Computed values

We ran r2SCAN on S on Si's site next to interstitial O in diamond cubic Si (Fd-3m) (charge +1, C1 symmetry, local vibrational mode: the 2nd highest of 2, mainly a stretch of Si-O) and found that its harmonic ¹⁶O → ¹⁸O isotope shift for the defect O atom is -3.9 cm-1.
When the (C_O + H_i) complex in monoclinic HfO2 (charge +3, at a 3-fold site of O, C1 symmetry, local vibrational mode: the highest of 5, mainly a stretch of C-H) is calculated with r2SCAN, the H→D isotope shift of the defect's harmonic vibrational frequency is -850.3 cm-1, the H/D wavenumber ratio in the harmonic approximation on deuteration of the defect is 1.366 and the ¹²C→¹³C isotope shift of the harmonic frequency for the defect's C atom is -8.3 cm-1.